According to r2SCAN, B<sub>2</sub>Mn<sub>7</sub>Sc<sub>3</sub> (R-3m) has a magnetic moment of 0.0 Bohr magnetons per atom.
According to r2SCAN, Ca4Pu3ZrN8 (R-3m) has a magnetic moment of 0.8 Bohr magnetons per atom.
At the r2SCAN level, HfMn<sub>5</sub>V<sub>4</sub> (P4/mmm) shows a magnetic moment of 0.4 Bohr magnetons per atom.
At the r2SCAN level, K4NaPu3O12 (Im-3m) shows a magnetic moment of 0.1 Bohr magnetons per atom.
According to r2SCAN, GaMn<sub>2</sub>Zn<sub>3</sub> (C2/m) has a magnetic moment of 0.0 Bohr magnetons per atom.
At the r2SCAN+U+rVV10 level, Cl<sub>8</sub>Fe<sub>7</sub>O<sub>18</sub>Sb<sub>10</sub> (P-1) shows a magnetic moment of 0.1 Bohr magnetons per atom.
At the r2SCAN+U level, Mn<sub>2</sub>O<sub>5</sub>P (Pnnm) shows a magnetic moment of 0.0 Bohr magnetons per atom.
At the r2SCAN+U level, Bi2NpMoO8 (C2/m) shows a magnetic moment of 0.2 Bohr magnetons per atom.
At the r2SCAN+U level, FeInNpO<sub>6</sub> (P4<sub>2</sub>nm) shows a magnetic moment of 0.7 Bohr magnetons per atom.
At the r2SCAN+U+rVV10 level, CoPt(NH<sub>3</sub>)<sub>4</sub>(C<sub>2</sub>O<sub>4</sub>)<sub>2</sub>·4H<sub>2</sub>O (I222) shows a magnetic moment of 0.1 Bohr magnetons per atom.
At the r2SCAN level, LiPuOTe (P4/nmm) shows a magnetic moment of 1.2 Bohr magnetons per atom.
According to r2SCAN+U, Cl<sub>6</sub>InNpRb<sub>2</sub> (P2<sub>1</sub>/c) has a magnetic moment of 0.4 Bohr magnetons per atom.